Simulation summary

According to r²SCAN, CSi13 (R3) has an elastic constant C13 of 45.54 GPa, an elastic constant C33 of 232.3 GPa, an elastic constant C44 of 69.89 GPa, a Poisson's ratio (Hill average) of 0.209, a Vickers hardness (empirical estimate) of 11.62 GPa and a longitudinal speed of sound in a polycrystal of 9.266 km/s.

At the GGA-PBE level, lead hafnium tin oxide (Pb2HfSnO6) (P4/mmm) (remark: doubtful) shows a hole mass (harmonic mean over directions) of 1.652 m_e.

At the SevenNet-l3i5 (machine-learned potential) level, Au2PbPSb (Amm2) shows a formation energy of 0.0 eV per atom.

According to r²SCAN, Ni2AsBr (P-4m2) (+3.6% uniaxial strain along [100]) has an energy relative to the unstrained cell of 6.279 meV/atom and a uniaxial stress, positive in tension of 3.019 GPa.

According to AM05, C15 lanthanum dialuminide has a density of states within about 0.2 eV of the Fermi level of 0.638 states/eV per atom.

At the DFT-LDA level, Sn2CdO3 (P4/nmm) shows a volume of 18 Å³ per atom.

According to rVV10, PdAs2 (C2/c) has a calculated smallest direct gap of 0.460 eV.

At the GGA-PBE level, ordered CdS0.5Se0.5 (P3m1) (biaxial ε_∥ = +2.4%, (10-10) plane) shows a hole mass (harmonic mean over directions) of 0.270 m_e, an energy relative to the unstrained cell of 6.420 meV/atom and a mean in-plane stress, positive in tension of 1.669 GPa.

At the GGA-PBEsol level, SiO2 (I-4m2) (+1.5% biaxial strain in the (100) plane) shows a mean electron effective mass of 0.63 electron masses. In experiments on SiO2 (amorphous), the electron mass is 0.5 m_e (film, tunnelling effective mass, thermally grown thin oxide, Fowler-Nordheim tunnelling).

At the GFN1-xTB (tight binding) level, MoWSSe3 (P3m1) shows a calculated smallest direct gap of 0.937 eV.

According to GGA-PBEsol, tungsten ruthenium nitride (WRuN) (P4/nmm) (uniaxial strain ε = -1.2% along [100]) has a density of states within about 0.2 eV of the Fermi level of 0.690 states/eV per atom, an energy relative to the unstrained cell of 2.686 meV/atom and a uniaxial stress, positive in tension of -6.470 GPa.

According to DFT-LDA, MoVS3Se (P3m1) has a formation energy of -1.1 eV per atom.

According to PET-OMat-S (machine-learned potential), rubidium palladium telluride (Rb2PdTe2) (Immm) (biaxial ε_∥ = +1.5%, (001) plane) has an energy relative to the unstrained cell of 2.881 meV/atom and a mean in-plane stress, positive in tension of 0.824 GPa.

At the GGA-PBE level, a sheet of BiSnSbTe4 shows a hole mass (harmonic mean over directions) of 0.448 m_e.

At the HSE06@PBE level, ordered Mg0.5Zn0.5O (Pmn21) (biaxial ε_∥ = -1%, (001) plane) shows a calculated band gap of 3.7 eV. Experimentally, Mg0.5Zn0.5O (alloy) has a band gap of 4.5 eV (film, metastable solid solution).

According to GGA-PBE, alpha-sodium hydroxide (starting from the Cmcm structure) has a formation energy of -1.3 eV per atom. In experiments on it, the formation enthalpy is -425 kJ/mol, or -1.47 eV/atom (rhombic, 298 K).